DFT results

TaN [P-6m2]
functional: PBEsol + non-self-consistent spin-orbit coupling on rescaled r2SCAN geometries
remark: not checked against measurements
area-normalised bulk conductance in the ballistic limit ([1-100] direction, 300 K): 0.0190 ×10¹⁵ S/m²

Ru [P63/mmc]
functional: PBEsol on rescaled r2SCAN geometries
remark: not checked against measurements
area-normalised bulk conductance in the ballistic limit ([10-10] direction, 300 K): 1.42 ×10¹⁵ S/m²

RuSi [Pm-3m]
functional: PBEsol on rescaled r2SCAN geometries
remark: not checked against measurements
area-normalised bulk conductance in the ballistic limit ([111] direction, 300 K): 0.456 ×10¹⁵ S/m²

TaAs [I41md]
functional: RPBE on rescaled r2SCAN geometries
remark: not checked against measurements
area-normalised bulk conductance in the ballistic limit ([1-10] direction, 300 K): 0.0436 ×10¹⁵ S/m²